Calculated properties

| crystal | symmetry | system | method | remark | γ$_{surf}$ [J m⁻²] |
|---|---|---|---|---|---|
| orthorhombic AlGd | Pbcm, no. 57 | (131) face | r²SCAN | - | 1.2 |
| trigonal C$_{3}$Bi$_{2}$Se$_{2}$ | P$\bar{3}$m1, no. 164 | (0001) face | r²SCAN | - | 0.0 |
| hexagonal CuBaSb | P6$_{3}$/mmc, no. 194 | (11$\bar{2}$4) face | r²SCAN | - | 0.6 |
| hexagonal Pt$_{7}$Ta | P$\bar{6}$m2, no. 187 | (10$\bar{1}$0) face | r²SCAN | - | 1.7 |
| tetragonal Fe$_{2}$YSi$_{2}$ | I4/mmm, no. 139 | (105) face | r²SCAN | - | 1.8 |
| monoclinic WNb$_{2}$O$_{8}$ | P2$_{1}$/m, no. 11 | (100) face | r²SCAN+rVV10 | - | 0.9 |
| chalcopyrite copper aluminum disulfide | I$\bar{4}$2d, no. 122 | (211) face | r²SCAN+rVV10 | - | 1.0 |
| Cs2Cu2ThS4 | Pnnm | (100) surface | r²SCAN | - | 0.3 |
| orthorhombic Be$_{3}$ZnSe$_{4}$ | Pmn2$_{1}$, no. 31 | (010) face | r²SCAN | - | 0.5 |
| Na6Bi2O | C2/m | (11-1) surface | r²SCAN+rVV10 | - | 0.4 |
| Tl2Co5O10 | P-1 | (001) surface | r²SCAN | - | 0.2 |
| triclinic Ta$_{3}$Zn$_{4}$Sr$_{8}$SbO$_{20}$F$_{4}$ | P$\bar{1}$, no. 2 | (011) face | r²SCAN+rVV10 | - | 1.2 |
| rhombohedral ordered MgTe$_{0.8}$Se$_{0.2}$ | R3m, no. 160 | (11$\bar{2}$6) face | r²SCAN+rVV10 | - | 0.6 |
| α-GeSe | Pnma | (100) surface | r²SCAN+D4 | - | 0.2 |
| HfTi3Si4 | Pm | (001) surface | r²SCAN | - | 1.9 |
| orthorhombic Sc$_{2}$Ba$_{6}$Te$_{3}$O$_{18}$ | Immm, no. 71 | (310) face | r²SCAN | - | 1.2 |
| PtCu2Be9 | P-4m2 | (110) surface | r²SCAN | - | 2.5 |
| orthorhombic AlCuLi$_{2}$ | Pmmm, no. 47 | (001) face | PBEsol | - | 0.9 |
| monoclinic RuMg$_{8}$Cu$_{16}$Si$_{7}$Se$_{24}$S$_{8}$ | Cm, no. 8 | (221) face | r²SCAN | may be polar | 0.6 |
| triclinic CdSe$_{3}$I$_{2}$ | P$\bar{1}$, no. 2 | (01$\bar{6}$) face | r²SCAN | - | 0.1 |
| Ba2Mg2Pd3Ag12 | R-3m | (12-32) surface | r²SCAN | - | 0.9 |
| tetragonal tantalum borate | I4$_{1}$/a, no. 88 | (114) face | r²SCAN | - | 0.7 |
| monoclinic Ga$_{5}$GeBiAs$_{3}$ | Cm, no. 8 | (100) face | r²SCAN | - | 0.6 |
| orthorhombic Mg$_{3}$B$_{2}$N$_{4}$ | Ccce, no. 68 | (112) face | r²SCAN | - | 0.9 |